formula & symmetry & method & remark & static dielectric constant κ \\
\hline
tetragonal Cs$_{3}$KNa$_{4}$Se$_{2}$Te$_{2}$ & #107 & DFT-PBEsol & - & 9.4 \\
cubic NaAg$_{3}$ZrS$_{4}$ & #215 & GAM & - & 8.6 \\
AtBr2Cl & Cmc21 & r2SCAN+D3(BJ) & doubtful: it relaxed to a cell whose proportions differ from the given one's by over 8% & 10.7 \\
trigonal Sc$_{2}$AlIn$_{3}$N$_{6}$ & #157 & DFT-PBEsol & - & 12.3 \\
In3Al2GaP6 & Cm & DFT (r2SCAN) & - & 11.3 \\
Rb2InGaAs2O & Cm & DFT-PBEsol & doubtful & 14.4 \\
monoclinic Sc$_{2}$TaNbO$_{8}$ & #3 & DFT-PBEsol & - & 24.8 \\
rhombohedral LaY$_{2}$AlO$_{6}$ & #146 & DFT-PBEsol & - & 23.0 \\
orthorhombic Al$_{5}$PAs$_{4}$ & #44 & DFT-PBEsol & doubtful & 11.4 \\
trigonal ZnGeWO$_{6}$ & #163 & DFT-PBEsol & - & 31.1 \\
triclinic Zn$_{3}$AsPO$_{8}$ & #1 & DFT-PBEsol & - & 9.9 \\
orthorhombic ZnSiO$_{3}$ & #62 & DFT-PBEsol & - & 19.6 \\